{"compound": "YbSn", "space_group": "P4/mmm, no. 123", "system": "(100) slab, terminated by a half layer of Sn over Yb", "method": "DFT (r2SCAN)", "tensile surface stress averaged over directions [N/m]": -0.5}
{"compound": "SrZn2Ge2", "space_group": "I4/mmm, no. 139", "system": "(001) slab, terminated by a half layer of Sr over Ge", "method": "DFT (r2SCAN)", "tensile surface stress averaged over directions [N/m]": 2.1}